| Crystal | Symmetry | System | Functional | Remark | Result |
|---|---|---|---|---|---|
| CuAu-I ordered InGaAs2 | P-4m2 | Ga on As's site, an ordered alloy, in its lowest form at each charge | HSE | a charge isn't stable at this strain; not checked against measurements | Fermi level above EV at which the stable charge state changes between 0 and -1, for a hydrostatic volume change of +1.5% 0.564 eV; Fermi level above EV at which the stable charge state changes between 0 and -1, with +2% biaxial strain in the (001) plane 0.499 eV; ε(0/-1) − E_VBM for the lowest-energy orientation under uniaxial stress along tetragonal [100] at -1% strain 0.601 eV; ε(0/-1) − E_VBM for the lowest-energy orientation under uniaxial stress along tetragonal [100] at +1% strain 0.576 eV |
| diamond cubic elemental silicon | No. 227 | V_{Si} defect, in its lowest form at each charge | HSE | - | Fermi level above EV at which the stable charge state changes between +2 and +1, for a hydrostatic volume change of +1.5% 0.131 eV |
| diamond-cubic germanium | - | F_{i}-B_{Ge} pair, in its lowest form at each charge | HSE | the pair may not be bound; a charge isn't stable at this strain | Fermi level above EV at which the stable charge state changes between 0 and -2, for a hydrostatic volume change of +1.5% 0.717 eV; defect level (0/-2) above Ev with +2% biaxial strain in the (001) plane, in the energetically preferred orientation 0.563 eV; thermodynamic transition level (0/-2) relative to the valence band maximum, uniaxial stress along [110] giving +1% strain, energetically preferred orientation 0.671 eV |
| InGaZnO4 (indium gallium zinc oxide) | No. 10 | V_{O}-V_{O} pair, with its cations ordered, in its lowest form at each charge | HSE | its two charges lie on unlike sites or axes; a charge isn't stable at this strain; not checked against measurements | Fermi level above EV at which the stable charge state changes between +2 and 0, for a hydrostatic volume change of +1.5% 3.088 eV; Fermi level above EV at which the stable charge state changes between +2 and 0, with +2% biaxial strain in the (001) plane 2.980 eV; Fermi level above EV at which the stable charge state changes between +2 and 0, at +1% strain under uniaxial stress along [100] 3.013 eV |
| anatase titanium(IV) oxide | No. 141 | V_{Ti} defect, in its lowest form at each charge | HSE | an unsure charge correction; a doubtful state; the supercell may bias an open shell's anisotropy; it may have changed its form; not checked against measurements | Fermi level above EV at which the stable charge state changes between 0 and -4, for a hydrostatic volume change of +1.5% 1.895 eV; Fermi level above EV at which the stable charge state changes between 0 and -4, with +2% biaxial strain in the (001) plane 1.734 eV |
| low quartz (silicon(IV) oxide) | - | Zn_{Si} defect, in its lowest form at each charge | HSE | the supercell may bias an open shell's anisotropy; depends on the cell's size; it may have changed its form; not checked against measurements | Fermi level above EV at which the stable charge state changes between 0 and -1, for a hydrostatic volume change of +1.5% 2.427 eV |
| monoclinic hafnium(IV) oxide | - | Si_{Hf}-N_{O} pair, in its lowest form at each charge | HSE | the supercell may bias an open shell's anisotropy; its two charges lie on unlike sites or axes; not checked against measurements | Fermi level above EV at which the stable charge state changes between +2 and -1, for a hydrostatic volume change of +1.5% 2.190 eV; Fermi level above EV at which the stable charge state changes between +2 and -1, with -2% biaxial strain in the (001) plane 2.197 eV; Fermi level above EV at which the stable charge state changes between +2 and -1, at -1% strain under uniaxial stress along [100] 2.205 eV |
| zinc-blende gallium monoarsenide | No. 216 | V_{Ga}-As_{Ga} pair, in its lowest form at each charge | HSE | a charge isn't stable at this strain | Fermi level above EV at which the stable charge state changes between -1 and -2, for a hydrostatic volume change of +1.5% 1.193 eV; defect level (-1/-2) above Ev with +2% biaxial strain in the (001) plane, in the energetically preferred orientation 1.038 eV |
| corundum (aluminum(III) oxide) | - | Zn_{Al} defect, in its lowest form at each charge | HSE | the supercell may bias an open shell's anisotropy; it may have changed its form; not checked against measurements | Fermi level above EV at which the stable charge state changes between 0 and -1, for a hydrostatic volume change of +1.5% 1.011 eV; Fermi level above EV at which the stable charge state changes between 0 and -1, with +2% biaxial strain in the (001) plane 0.868 eV |
| BN (boron nitride) | No. 216 | H_{i} defect, in its lowest form at each charge | HSE | not checked against measurements | Fermi level above EV at which the stable charge state changes between +1 and 0, for a hydrostatic volume change of +1.5% 3.922 eV; defect level (+1/0) above Ev with +2% biaxial strain in the (001) plane, in the energetically preferred orientation 3.732 eV; thermodynamic transition level (+1/0) relative to the valence band maximum, uniaxial stress along [110] giving -1% strain, energetically preferred orientation 3.898 eV; thermodynamic transition level (+1/0) relative to the valence band maximum, uniaxial stress along [110] giving +1% strain, energetically preferred orientation 3.881 eV |